| compound | case | method | remark | binding energy (positive if bound) relative to 3 separate atoms of interstitial H 4.3 Å into the β-Ga2O3 (Fermi level at the VBM of β-Ga2O3) [eV] |
|---|---|---|---|---|
| Ga vacancy with added 3 H near the interface of amorphous Al2O3 on β-Ga2O3(-201) | 2.3 Å into the β-Ga2O3 from interface 1 | HSE06 | one site in one model; includes a wider rearrangement of the stack; not checked against measurements | -2.92 |